Ba10Y5Cu15O34 (barium yttrium copper oxide) (P-1) by r²SCAN => enthalpy of formation -2.07 eV per atom
Co3NiAlGe3 (cobalt nickel aluminum germanide) (R3) by r²SCAN => enthalpy of formation -0.19 eV per atom
intermetallic CrNi4Cu (P4/mmm) by r²SCAN => enthalpy of formation 0.04 eV per atom
ZrGaH (zirconium gallium hydride) (Pnma) by r²SCAN => enthalpy of formation -0.63 eV per atom